{"formula": "B20 RuGe", "case": "biaxial ε∥ = +1%, (111) plane", "xc": "SevenNet-0 (machine-learned potential)", "strain energy [meV/atom]": 1.501, "⟨σ∥⟩ (tension positive) [GPa]": 1.721}
{"formula": "MnHfSi", "sg": "Cmcm", "xc": "r²SCAN", "DOS within ~0.4 eV of EF [states/eV per atom]": 0.571, "spin polarization around the Fermi energy [%]": -28.96, "largest single-site spin moment (m_max) [μ_B]": 2.561}